Calculated properties

## C12H8F2N2O2 (P-1)
r2SCAN+rVV10 results
energy offset between the first and second valence bands: 0.00 eV

## tetragonal ordered In₀.₅Ga₂.₅Sn₂ (P4/mmm)
DFT (r2SCAN) results
optical reflectivity R at 450 nm: 90 %
optical reflectivity R at 550 nm: 88 %
optical reflectivity R at 633 nm: 88 %
optical reflectivity R at 650 nm: 88 %

## Ba2BiZnO6 (Fm-3m)
DFT (r2SCAN) results
highest zero-field quadrupole resonance frequency of the O nuclei: 2.49 MHz

## triclinic Li₃Ni₅OF₁₁ (P1)
r2SCAN+U results
Bader partial charge averaged over Li sites: 0.92 e
Bader partial charge averaged over Ni sites: 1.45 e
Bader partial charge averaged over O sites: -1.26 e
Bader partial charge averaged over F sites: -0.79 e